DFT results

When ScRhCuAu (Pmmm) is calculated with DFT-r2SCAN, the bulk modulus B is 161 GPa. When NASICON-type AgSn<sub>2</sub>(PO<sub>4</sub>)<sub>3</sub> is calculated with DFT-r2SCAN, the bulk modulus B is 138 GPa.